Computed values

According to HSE06+BSE, rhombohedral CaGa₂P₂O₇ in R32, No. 155 has an E_b (lowest direct exciton) of 0.823 eV, a first bright exciton energy E_X of 4.150 eV and a refractive index at λ = 589 nm from the Bethe–Salpeter equation of 1.858.